Computed values

Within optB88-vdW, Ga2SeS in P3m1 (-1.5% biaxial strain in the (0001) plane) (remark: doubtful) is found to have a me* of 0.40 m_0.

Within DFT-PBE, Ga2AlN3 in P3m1 (+6.75% shear strain between [1-100] and [0001]) is found to have a harmonic mean of the directional hole effective masses of 0.456 m_0, an E_strained − E_unstrained of 15.78 meV atom⁻¹ and a stress in shear of 6.675 GPa.

Within DFT-PBE, Cd2ZnS2Se in No. 44 is found to have an a-axis length of 4.112 Å, a b-axis length of 4.146 Å, a c of 17.73 Å, a crystallographic density Dx of 4.762 g/cm³, a ⟨dNN⟩ of 2.498 Å and a shortest Se nearest-neighbour distance of 2.490 Å.

Within PBE+D3(BJ), InBNSb in No. 8 is found to have a formation energy of 0.39 eV per atom.

In4Ga3BN8 in No. 6 was studied in DFT-PBE, where its crystallographic density Dx equals 6.307 g/cm³, its ⟨dNN⟩ equals 1.918 Å, its a-axis length equals 5.797 Å, its b-axis length equals 3.337 Å, its c equals 10.77 Å and its conventional unit cell angle β equals 91.10 degrees.

ZrTi2N3 in No. 164 ([0001] axis strained uniaxially by +1.5%) was studied in PET-OMAD-S (machine-learned potential), where its E_strained − E_unstrained equals 1.897 meV atom⁻¹ and its longitudinal stress in uniaxial tension (+) or compression (−) equals 4.115 GPa.

Within DFT-PBE, InBP2 in No. 115 is found to have a formation energy of 0.04 eV per atom.

Within PET-MAD-S 1.6 (machine-learned potential), Hf2WMo3N6 in P3m1 (at 6 GPa) is found to have a mean atomic volume of 10.4 Å³ per atom.